Calculated properties

tetragonal In3P2As [I-4m2, #119], (1 0 0) face, 8.5 Å thick film / HSE03 / electron affinity: 3.9 eV
trigonal ordered Sn0.5Ge0.5 [P3m1, #156], (11-20) face, H-capped slab of thickness 8.6 Å / PBEsol / electron affinity: 3.9 eV